CGe5 (space group P-1), neutral Ge-site vacancy (VGe) (site 4 of 5), periodic cell with 24 atoms / PBE / density of states N(E) averaged over approximately E_F ± 0.4 eV: 0.258 states/eV per atom
(100)-oriented β-gallia surface (space group C2/m), 12.1 Å thin film / PBE0@PBE / calculated E_gap: 4.44 eV [experimental value: bulk Ga2O3 (β, C2/m): optical gap = 4.7 eV (single crystal, (100) face, UV transmission)]
Al2InS6Sc (space group R3), Hg substitutional on Al (HgAl) (site 2 of 2), 25% Hg-doped / WC / calculated largest eigenvalue gap in the neighborhood of the Fermi level: 1.648 eV / calculated energy separation between the highest filled and lowest empty states: 0.000 eV
(001)-oriented MoPt surface (space group Pmma), 19.7 Å thin film / r2SCAN+rVV10 / density of states N(E) averaged over approximately E_F ± 0.2 eV: 0.718 states/eV per atom